{"formula": "4Hb-TaS2", "sg": "P63/mmc", "case": "sheet, 1 layer", "xc": "HSE06+D3(BJ)", "DOS within ~0.2 eV of E_F [states/eV per atom]": 0.400}